{"formula": "AlGa2N2P", "sg": "Imm2", "case": "under biaxial strain of +1% in the (010) plane", "xc": "PBEsol", "volume [Å³ per atom]": 14}
{"formula": "ScLuY2S6", "sg": "C2/m", "xc": "SevenNet-0 (machine-learned potential)", "volume [Å³ per atom]": 22}
{"formula": "TaWSiGe3", "sg": "C2", "xc": "PET-OMat-S (machine-learned potential)", "volume [Å³ per atom]": 16}
{"formula": "RuScSrBaO6", "sg": "F-43m", "xc": "PBEsol", "remark": "not the ground state", "volume [Å³ per atom]": 13}
{"formula": "Pt2Ge2TeSe", "sg": "P2_1", "case": "uniaxial [010] strain of +2%", "xc": "PBEsol", "volume [Å³ per atom]": 20}
{"formula": "Lu3PBi2", "sg": "P-3m1", "case": "under biaxial strain of -0.75% in the (0001) plane", "xc": "PET-OMat-S (machine-learned potential)", "volume [Å³ per atom]": 27}
{"formula": "Hf3TiPt6", "sg": "Amm2", "xc": "PBEsol", "volume [Å³ per atom]": 17}
{"formula": "2H-CuYO2", "sg": "P6_3/mmc", "case": "under biaxial strain of -3% in the (0001) plane", "xc": "PBEsol", "volume [Å³ per atom]": 14}